DFT results

When the band of the Al-N stretch of NH bonded to Al and Hf (mixed with the motion of the slab's own bonds; one mode per cell) at the reacting site after the step N-H* + Hf(NMe2)4 → N-Hf(NMe2)3* + HNMe2 on AlN(10-10) slab with a single H adsorbed on every top-layer N and a single NH2 on every top-layer Al (cell area 0.9 nm²) is calculated with r2SCAN+rVV10 (remark: noisy force constants; the product may have lower forms), the axial component of the bond's Cartesian interatomic force constant is 15.7 eV/Å² and the assigned motion's contribution to the vibrational band is 42 %.